r2SCAN predicts that the Taᵢ defect in zircon-type hafnium silicate (remark: this charge state isn't settled) has a shortest Ta–O bond length, q = +5 of 1.80 Å, a shortest Ta–O bond length, q = +4 of 1.96 Å, a shortest Ta–O bond length, q = +3 of 2.02 Å, a shortest Ta–O bond length, q = +2 of 2.10 Å, a shortest Ta–O bond length, q = +1 of 2.15 Å and a shortest Ta–O bond length, q = 0 of 2.21 Å.